DFT results

Compound, Space group, Case, Method, e²Qq/h (¹⁴N) [MHz], Spin density integrated over the atom's Voronoi cell [electrons]
wurtzite aluminium nitride, #186, "Vac(Al)–Si(Al) complex, charge 0, spin 1, about C1 symmetry, nucleus: N with 3 Al at 1.87 to 1.89 Å, with the most spin", r²SCAN on HSE06 geometries, 5.05, 0.762